Computed values

La4Se3S5 [No. 1] was studied in r2SCAN, where its volume equals 24.4 Å³/atom.
Within PET-OMat-S (machine-learned potential), Au3Zn8 [No. 12] is found to have a volume of 15.6 Å³/atom.